Calculated properties

- Y2Rh3AuHg2 (No. 47): the RPA on formation and cohesion (on r2SCAN's orbitals) energy of formation from the elements within the RPA -0.60 eV per atom, RPA cohesive energy 4.30 eV per atom
- SiB5C (No. 8): the RPA on formation and cohesion (on r2SCAN's orbitals) energy of formation from the elements within the RPA -0.03 eV per atom, RPA cohesive energy 5.68 eV per atom
- KCuTe (No. 194): the RPA on formation and cohesion (on r2SCAN's orbitals) energy of formation from the elements within the RPA -0.75 eV per atom
- Ti4MoOs3 (No. 229): the RPA on formation and cohesion (on r2SCAN's orbitals) (remark: from hcp Ti) energy of formation from the elements within the RPA -0.53 eV per atom
- chalcopyrite beryllium silicon nitride: the RPA on formation and cohesion (on r2SCAN's orbitals) energy of formation from the elements within the RPA -1.36 eV per atom, RPA cohesive energy 5.66 eV per atom
- HgGeSb2 (No. 122): the RPA on formation and cohesion (on r2SCAN's orbitals) energy of formation from the elements within the RPA 0.12 eV per atom, RPA cohesive energy 2.32 eV per atom
- Sc3Ir3SiP2 (No. 189): the RPA on formation and cohesion (on r2SCAN's orbitals) energy of formation from the elements within the RPA -1.27 eV per atom, RPA cohesive energy 6.24 eV per atom
- lithium iodide (No. 225): the RPA on formation and cohesion (on r2SCAN's orbitals) energy of formation from the elements within the RPA -1.41 eV per atom, RPA cohesive energy 2.72 eV per atom [lab value: formation enthalpy = -271.1 kJ/mol (NaCl type, 298 K), cohesive energy = 536.62 kJ/mol, or 2.7808 eV per atom (298.15 K, atomisation enthalpy at 298 K)]
- Mg3MoN4 (Pmn21): the RPA on formation and cohesion (on r2SCAN's orbitals) energy of formation from the elements within the RPA -0.86 eV per atom, RPA cohesive energy 4.55 eV per atom
- diberyllium carbide (No. 225): the RPA on formation and cohesion (on r2SCAN's orbitals) energy of formation from the elements within the RPA -0.37 eV per atom, RPA cohesive energy 4.86 eV per atom [lab value: formation enthalpy = -28 kcal/mol (298 K), cohesive energy = 5.12 eV per atom (cubic, atomization energy from thermochemical data at 298 K)]
- RbSc2PS2 (No. 164): the RPA on formation and cohesion (on r2SCAN's orbitals) energy of formation from the elements within the RPA -1.87 eV per atom
- Li2B3O4N (No. 36): the RPA on formation and cohesion (on r2SCAN's orbitals) energy of formation from the elements within the RPA -2.28 eV per atom, RPA cohesive energy 5.71 eV per atom